DFT results

an O vacancy in amorphous In-Ga-Zn oxide (In:Ga:Zn = 10:1:1), mean over O sites bonded to 2 In + 1 Ga | DFT (r2SCAN) (remark: a learned potential made the glass; not checked against measurements) | energy relative to the average O site, charge +2 0.07 eV
dissociative ionization of gas-phase MoH$_{2}$F$_{3}$ by electron impact to give MoHF$_{3}$⁺ + H + 2e⁻ | PBE0-D3(BJ)//ωB97X-D3(BJ) (remark: not checked against measurements) | thermodynamic threshold (T = 0 K) 11.20 eV
hexagonal VN (space group #187), Co interstitial | PBEsol on r²SCAN geometries (remark: not checked against measurements) | dissolution energy of Co, referenced to bulk Co 7.21 eV
amorphous Al2O3 with 7.2 OH per nm², surface Al atom (bonded to 5 O, and to N of the adsorbate; 1.9 Å below the adsorbate-free surface's top heavy atom) beside intact adsorbed BuNH2, coverage 0.90 per nm² | r²SCAN+rVV10 (remark: one small patch, and a learned potential made the glass; the surface is metastable, as it has a lower form) | minimum Al–O bond length 1.83 Å | d$_{max}$(Al–O) 2.13 Å | Al–N(ads) bond length 2.06 Å
amorphous 2:2:1 indium-gallium-zinc oxide, O atom (bonded to 2 In, 1 Ga and 1 Zn; to 1 In, 1 Ga and 1 Zn without the defect; 3.89 Å from the defect) at interstitial H (charge -1; as a hydroxyl; nearest metals Ga at 2.5 Å, In at 2.7 Å, Ga at 3.2 Å, In at 3.2 Å and Ga at 3.5 Å) | HSE06 on r²SCAN geometries (remark: such values missed their lab check; a learned potential made the glass; it may ionize in a larger cell; metals trap two of the electrons, and in HSE06 such forms are almost never as stable as charge +1; includes a lasting rearrangement of the glass) | ¹⁷O C_Q 3.53 MHz
the gas-phase reaction InCp + NH3 → In(NH2) + CpH | transition-state theory on CCSD(T)//PBE0-D3(BJ) (remark: not checked against measurements; the saddle lies below the separated products; the barrier from the reactants' complex may be much higher) | log10 of the pseudo-first-order rate coefficient (s⁻¹) at 200 °C under 100 Pa of the co-reactant -9.6 | log10 of the pseudo-first-order rate coefficient (s⁻¹) at 300 °C under 100 Pa of the co-reactant -7.4 | log10 of the pseudo-first-order rate coefficient (s⁻¹) at 400 °C under 100 Pa of the co-reactant -5.8
a-InGaZnO$_{4}$ obtained at a quenching rate of 270 K ps⁻¹, Zn atom (bonded to 4 O; 3.19 Å from the defect) (the higher in coupling of 2 such) at an O vacancy holding two H (charge +2; as one H on metal and a hydroxyl; the missing O was bonded to 3 Zn; nearest metals Zn at 1.8 Å, Zn at 2.2 Å, Zn at 2.5 Å, Zn at 3.2 Å and In at 3.7 Å) | LAK on r²SCAN geometries (remark: such values missed their lab check; a learned potential made the glass) | ⁶⁷Zn quadrupolar coupling constant C_Q 25.6 MHz
Ag(111)-supported Mo5 cluster, lowest-energy isomer identified, without surface reaction | RPBE (remark: the same calculation in r2SCAN+rVV10 missed its lab check; rests on an intact structure that is metastable against reacting with the surface) | energy gain per atom on clustering of isolated adatoms (positive if clustering is favorable) 2.01 eV | ΔE for detaching one adatom to infinite separation on the surface 2.53 eV | energy per atom above the bulk-metal reference 2.21 eV | per-atom atomisation energy of the adsorbed cluster into gas-phase atoms, leaving the clean slab 3.45 eV | ΔE of fission into supported clusters of size 3 and 2 2.08 eV
CO/RhSi(011) (MnP-type, Si-terminated, axes b < a < c) | rev-vdW-DF2 (remark: this method missed its lab check) | adsorbate binding energy (negative = attractive) -1.28 eV | formation energy w.r.t. CH$_{4}$(g) + H$_{2}$O(g) + H$_{2}$(g) 1.47 eV
NH$_{2}$/NH-terminated amorphous Si$_{3}$N$_{4}$ (4.3 NH$_{2}$/nm², 4.3 NH/nm²), reaction N-H* + Zr(NMe2)4 → N-Zr(NMe2)3* + HNMe2 (Zr(NMe2)4 = tetrakis(dimethylamido)zirconium), 1.16 nm² supercell, gas pressure 10 Pa | transition-state theory on HSE06-D3(BJ)//r²SCAN+rVV10 (remark: r2SCAN+rVV10 missed its lab check on sticking probabilities; crowded by its periodic images; includes a surface proton's move; its edge-sharing tetrahedra may be unusually reactive; one patch of a glass that a learned potential made; the slab has a lower form) | log10 of the site-normalised net rate (s⁻¹) at 150 °C, parallel reactions not considered 4.0 | log10 of the site-normalised net rate (s⁻¹) at 250 °C, parallel reactions not considered 2.4 | log10 of the site-normalised net rate (s⁻¹) at 350 °C, parallel reactions not considered 1.0 | log10 of the site-normalised net rate (s⁻¹) at 450 °C, parallel reactions not considered 0.0
amorphous 3:1:1 indium-gallium-zinc oxide, O atom (bonded to 3 In and 1 Zn; 3.38 Å from the defect) at an O vacancy (charge +2; the missing O was bonded to 2 In and 2 Zn; nearest metals In at 2.2 Å, In at 2.3 Å, Zn at 2.4 Å, Zn at 2.8 Å and Zn at 3.0 Å) | LAK on r²SCAN geometries (remark: such values missed their lab check; a learned potential made the glass) | ¹⁷O C_Q -1.84 MHz
isolated neutral Mn–Cu diatomic system, spin-polarized (unrestricted), lowest state found | scalar-relativistic r²SCAN (remark: spin-contaminated, so the true ground state's may differ) | excess of α over β electrons at an interatomic distance of 0.5 Å 2
gaseous MoO2(Me-amd)2, name: bis(N,N'-dimethylacetamidinato)dioxomolybdenum | binary-encounter-Bethe (BEB) theory on Hartree-Fock orbitals with an ωB97M-V threshold (remark: not checked against measurements; Hartree-Fock's electronic state may differ from DFT's) | total EI cross section (50 eV) 30.6 Å² | total EI cross section (70 eV) 33.3 Å² | total EI cross section (100 eV) 33.2 Å² | total EI cross section (200 eV) 27.2 Å² | total EI cross section (500 eV) 16.4 Å² | total EI cross section (1000 eV) 10.0 Å²
iron-doped o-HfO$_{2}$ (Pbcn), dopant content 18.8% of cation sites, compensating oxygen-vacancy content 4.69% of oxygen sites, fully relaxed, single Hf$_{26}$Fe$_{6}$O$_{61}$ SQS | DFT (r2SCAN) (remark: not checked against measurements) | shortest pseudocubic lattice parameter 4.867 Å | second-longest pseudocubic lattice parameter 5.198 Å | longest pseudocubic lattice constant 5.709 Å
carbon-bridged OSG (SiCOH) with bridging CH$_{2}$:O = 1:3 (model Si$_{32}$C$_{16}$O$_{48}$H$_{32}$), one CH4 molecule, at the bottleneck of a single glass model, ring made of 8 Si, 2 C and 6 O, centered 1.49 Å from the nearest atom of the undeformed glass, closest gas–glass pair H–H at 2.07 Å | transition-state theory on r²SCAN+rVV10 (remark: not checked against measurements; the glass is a bond-switching model; uncertain by an order of magnitude or more; a real film may be far more permeable) | log10 permeability coefficient (mol m⁻¹ s⁻¹ Pa⁻¹) for that cell at 25 °C, dilute gas -30.1 | log10 permeability coefficient (mol m⁻¹ s⁻¹ Pa⁻¹) for that cell at 200 °C, dilute gas -24.4 | log10 permeability coefficient (mol m⁻¹ s⁻¹ Pa⁻¹) for that cell at 400 °C, dilute gas -21.4
aqueous cleavage of the Ti-N bond of Ti(NH2)3-NHTi(NH2)3 (a cluster model of a nitrogen-rich nitride of Ti) by H2O2 (keeping its O-O bond), 3 additional explicit water molecules, 1 M etchant, pathway in which the metal first binds the incoming group | ωB97M-V/C-PCM//B3LYP-D4 (remark: this method missed its lab check; includes the metal's uptake of water; the metal may hold too few waters; forms with a further bridge, which can be much lower, were left out) | Gibbs free energy of the reactant complex relative to the separated reactants at 25 °C -323.4 kJ mol⁻¹ | relative free energy ΔG of IM1 at 25 °C (bond still intact, new ligand other than water at the metal centre, separated reactants taken as zero) -351.2 kJ mol⁻¹ | ΔG(separated reactants → TS2) at 25 °C (H transfer) -339.7 kJ mol⁻¹ | Gibbs free energy of the second intermediate (bond intact, new non-water ligand on the metal) relative to the separated reactants at 25 °C -359.6 kJ mol⁻¹ | free energy at 25 °C of the third activated complex (cleavage of the Ti-N bond) with the separated reactants taken as zero -321.2 kJ mol⁻¹ | G$_{rel}$ of the product complex (25 °C, reference: infinitely separated reactants) -415.3 kJ mol⁻¹
amorphous In-Ga oxide (In:Ga = 1:1), O atom (bonded to 4 In; 2.81 Å from the defect) at an O vacancy holding two H (charge +2; as one H on metal and a hydroxyl; the missing O was bonded to 1 In and 2 Ga; nearest metals Ga at 1.6 Å, In at 2.1 Å, Ga at 2.7 Å, Ga at 3.0 Å and In at 3.2 Å) | DFT (r2SCAN) (remark: such values missed their lab check; a learned potential made the glass) | ¹⁷O C_Q 1.78 MHz | quadrupolar asymmetry 0.06
elementary step CH$_{2}$CHO* + * → CHCHO* + H* on Mo(321) | harmonic transition-state theory on optB88-vdW//rev-vdW-DF2 (remark: the same calculation in rev-vdW-DF2 missed its lab check on barriers) | decadic logarithm of the forward rate coefficient in s⁻¹ at 200 °C 8.6 | decadic logarithm of the forward rate coefficient in s⁻¹ at 300 °C 9.4 | decadic logarithm of the forward rate coefficient in s⁻¹ at 400 °C 10.0 | log10 of the reverse rate constant in s⁻¹ at 300 °C, per site at unit coverages 4.1
C40 TaSi$_{2}$ | r²SCAN with spin–orbit coupling (remark: not checked against measurements) | λ$_{ep}$ 0.400 | transport e-ph coupling strength in the a direction, λ$_{tr}$,a 0.401 | transport EPC constant λ$_{tr}$ (c axis) 0.352 | logarithmically averaged phonon energy ħω_log 23.2 meV
O_i point defect near the SiO$_{2}$-on-Si$_{3}$N$_{4}$ interface, d = 2.4 Å from interface 1 into a-Si$_{3}$N$_{4}$, bonding: 2 Si (q = 0), 2 Si (q = -2) | hybrid DFT (HSE06) (remark: one site in one model) | total spin magnetic moment (q = 0) 0.00 μB | minimum bond length at the O atom (O–Si bond), charge state 0 1.622 Å | q$_{IAO}$(O), charge state 0 -0.91 e
a-In-Zn-O (In:Zn = 1:2) containing an Cl_i defect, at a site where it rests at charge -1 as a chloride ion, with Cl bonded to Zn at 2.30 Å, Zn at 2.43 Å, Zn at 2.46 Å, In at 2.92 Å, Fermi level at the conduction band minimum, against ½Cl2 | hybrid DFT (HSE06) (remark: a learned potential made the glass; not checked against measurements; one site in one model; includes a lasting rearrangement of the glass) | formation energy at charge -1 -0.38 eV
amorphous In-Ga mixed oxide with a molar In-to-Ga ratio of 3:1, O atom (bonded to 3 In at 2.01 to 2.16 Å), defect-free, melt-quenched sample 2 | HSE06 on r²SCAN geometries (remark: such values missed their lab check; a learned potential made the glass) | ¹⁷O C_Q 4.02 MHz
zinc-blende GaP (space group F-43m), C on Ga's site, charge +1 | DFT (r2SCAN) | off-centre shift of carbon relative to the lattice site 0.00 Å
amorphous In-Ga-Zn oxide (In:Ga:Zn = 4:2:3), O atom (neighbours Ga at 1.82 Å (which has 4 O), Zn at 1.95 Å (4 O), In at 2.23 Å (5 O)), defect-free, quenched sample 2, 1 eV broadening, energy scale calibrated to ZnO's measured peak | LAK with a full core hole on r²SCAN geometries (remark: such values missed their lab check; a learned potential made the glass) | X-ray absorption onset E$_{onset}$ at the O K edge (0.25 Mb criterion) 531.82 eV | centre of gravity of the oxygen K-edge X-ray absorption spectrum over 528–548 eV 538.45 eV | O K-edge XANES peak energy (peak 1 of 3) 535.0 eV | E$_{peak}$ (O K-edge XAS, 2nd of 3 peaks) 540.0 eV | position of the 3rd of 3 oxygen K-edge X-ray absorption peaks 543.4 eV
the gas-phase dissociation MeN=CH2 → CH3NCH + H, parent molecule: N-methylmethanimine | CCSD(T)//ωB97X-D3(BJ) (remark: not checked against measurements) | bond dissociation energy (BDE) at 0 K 4.11 eV
gas-phase RuCl⁺ production via e⁻ + RuCl(OH) → RuCl⁺ + OH + 2e⁻ | B2GP-PLYP-D3(BJ)//ωB97X-D3(BJ) (remark: not checked against measurements) | thermodynamic threshold (T = 0 K) 11.95 eV
gas-phase dissociative electron attachment e⁻ + GaBr3(NHMe2) → GaBr3⁻ + HNMe2 | ωB97M-V//ωB97X-D3(BJ) (remark: not checked against measurements) | thermodynamic threshold (T = 0 K) -0.49 eV
defect complex of an indium vacancy and an added hydrogen atom near the a-HfO$_{2}$/a-In$_{3}$GaZn$_{2}$O$_{8}$ heterointerface, 3.2 Å from interface 1 on the amorphous In$_{3}$GaZn$_{2}$O$_{8}$ side | DFT (r2SCAN) (remark: one site in one model; includes a wider rearrangement of the stack; not checked against measurements) | hydrogen binding energy with respect to interstitial H 6.3 Å into amorphous In$_{3}$GaZn$_{2}$O$_{8}$ (positive = bound), Fermi level at the valence-band maximum of amorphous In$_{3}$GaZn$_{2}$O$_{8}$ 0.37 eV
cubic Rh (space group #225), Pd–vacancy pair moving on the Rh sublattice, path: the lowest for long-range travel | DFT-PBEsol (remark: a rival form or path lies close; this method missed its lab check) | migration barrier at a hydrostatic volumetric strain of -1.5% 2.093 eV | migration barrier at a hydrostatic volumetric strain of +1.5% 1.937 eV | lowest migration barrier over all orientations under -2% biaxial strain in the (111) plane 2.088 eV | lowest migration barrier over all orientations under +2% biaxial strain in the (111) plane 1.813 eV | diffusion barrier for the most favourable orientation under uniaxial [100] loading, strain -1% 1.969 eV | diffusion barrier for the most favourable orientation under uniaxial [100] loading, strain +1% 1.882 eV
bare Co(0001), Cl atom (in Cl3Hf; bonded to Hf; one of 2 alike) of the adsorbed product of the step HfCl4 → HfCl3* + Cl*, coverage 1.19 per nm² | r²SCAN on r²SCAN+rVV10 geometries (remark: the product may have lower forms) | ground-state Bader charge of Cl -0.62 e | Bader atomic charge q(Cl) in the core-hole final state, hole charge counted 0.01 e | gain in QTAIM electron population of the adsorbate due to the core hole (exaggerates the charge transfer) 0.63 | initial-state ΔBE(Cl 2p3/2) range across like atoms (max − min) 0.09 eV
pristine Cu(111), ordered monolayer of the carboxylic acid C13H26O2 (R-COOH → RCOO* + ½ H2, R = dodecyl), surface density 3.64 molecules per nm², 1 in each cell | optB88-vdW on rev-vdW-DF2 geometries (remark: not checked against measurements; noisy by about 0.05 eV) | Φ$_{bare}$ 5.08 eV
step from cyclo[C(CHCH$_{3}$)CHCHCHCHCH]* and O* (initial state) to cyclo[C(CHCH$_{2}$)CHCHCHCHCH]* and OH* (final state) on the Ru(0001) facet | r²SCAN+rVV10//rev-vdW-DF2 (remark: the same calculation in rev-vdW-DF2 missed its lab check) | E$_{TS}$ − E$_{IS}$, with the reactants adsorbed separately as the initial state 1.62 eV